Calculated properties

crystal, symmetry, case, theory, remark, result
AlCl3 on amorphous SiO2 (4.1 F per nm²), -, associative (non-dissociative) adsorption at 0.69 nm⁻², RPA@PBEsol//r2SCAN+rVV10, "not checked against measurements; one small patch, and a learned potential made the glass; counts from the monomer, though the vapour can be largely dimers; the surface is metastable, as it has a lower form", "adsorption energy, defined as E(adsorbate/surface) − E(surface) − E(free adsorbate) -0.70 eV"
a-SiO2 (1 OH : 6 Si) with a single Ru interstitial, -, "q = +3 e, Fermi level in mid-gap, arithmetic mean over the global-minimum sites of the cells", r2SCAN+rVV10 on r2SCAN geometries, not checked against measurements; the glass is a bond-switching model, solution energy referenced to bulk Ru 9.09 eV; formation energy with μ_Ru set to the energy of an isolated Ru atom 2.42 eV
bond scission step Si(CH3)(OC(CH3)(CHC(CH3)(O)))(a) → SiOC(CH3)(CHC(CH3)(O))(a) + CH3(a) on the Ru(0001) facet, -, -, rev-vdW-DF2, not checked against measurements, reaction energy for separately adsorbed reactants and products 0.34 eV
amorphous InGaZnO4, -, "O atom (bonded to 1 Ga and 2 Zn; to 1 In, 1 Ga and 1 Zn without the defect; 1.90 Å from the defect) at interstitial H (charge -1; as a hydroxyl; nearest metals Ga at 2.4 Å, Zn at 2.6 Å, In at 2.8 Å, Ga at 3.1 Å and Zn at 3.3 Å)", LAK on r2SCAN geometries, "such values missed their lab check; a learned potential made the glass; metals trap two of the electrons, and in HSE06 such forms are almost never as stable as charge +1; includes a lasting rearrangement of the glass", ¹⁷O C_Q 3.64 MHz
Cu(100) whose terrace holds 1.0 I atoms per nm², -, "etch step *CuI + *I → CuI2(g) (the Cu is an adatom, and takes I from the terrace), surface area of 1.01 nm² per cell", RPBE//r2SCAN+rVV10, not checked against measurements; a higher saddle may lie on the way; the open-shell product is less sure, "overall energy barrier, desorption included (largest energy rise from any state to any later state) 2.39 eV"
polar orthorhombic hafnium oxide, "Pca21, orthorhombic", "oxygen vacancy defect, at the O site with 4 Hf neighbors (average distance 2.18 Å), spin moment 0 μB in the +2 charge state and 1 μB in the +1 charge state, with the +1 charge state in a metastable structure", DD-r2SCAN, such values missed their lab check, "energy released on relaxing charge state +2 from the equilibrium geometry of charge state +1 to its own 1.44 eV; HR factor, q = +2, starting at the q = +1 geometry 65; effective phonon energy ħΩ in charge state +2, along the +2/+1 configuration coordinate 19 meV; energy released on relaxing charge state +1 from the equilibrium geometry of charge state +2 to its own 1.53 eV; HR factor, q = +1, starting at the q = +2 geometry 62; effective phonon energy ħΩ in charge state +1, along the +2/+1 configuration coordinate 21 meV"
surface decomposition of CH3CH(CH3)NCHCH3* to CH3CH(CH3)NCCH3* + H* on the Si termination of CoSi2(111), -, -, rev-vdW-DF2, not checked against measurements, reaction energy for separately adsorbed reactants and products -0.40 eV
diamond cubic silicon, -, "gold at an interstitial site, total magnetization (μB): 1 for q = 0, 0 for q = -1, metastable minimum for q = 0", r2SCAN, one charge is never the lowest (negative U); one vibration describes it poorly; from an extrapolated curve; such values missed their lab check, "HR factor, q = 0, starting at the q = -1 geometry 48; HR factor, q = -1, starting at the q = 0 geometry 87"
near-interfacial H_i defect in an a-Al2O3/a-SiO2 stack, -, "within amorphous SiO2, 3.5 Å off interface 2, attached to 1 O in charge state q = +1, to 2 Al in charge state q = -1", HISS, one site in one model; not converged with the cell's size; its depth differs with its charge; the same calculation in HSE06 missed its lab check, Fermi level above the amorphous Al2O3 VBM at which charge states +1 and -1 have equal formation energy 4.37 eV
reaction Mo(N(CH3)2)* + H* → Mo* + HN(CH3)2* on Mo(111), -, -, harmonic transition-state theory on RPBE//rev-vdW-DF2, -, "log10 of the reverse rate constant in s⁻¹ at 300 °C, per site at unit coverages 7.1"
bare Rh(111), -, "surface Rh atom (bonded to 9 Rh, and to S of the adsorbate; 0.1 Å above the adsorbate-free surface's top heavy atom; one of 2 alike) beside intact adsorbed SF4, coverage 1.01 per nm²", RPBE ΔSCF on r2SCAN+rVV10 geometries, "its lab check passed, but had no case like this", Rh 3d5/2 core-level binding energy relative to E_F (calibrated against one experimental peak) 306.93 eV; Rh 3d5/2 binding energy shift relative to the substrate peak -0.29 eV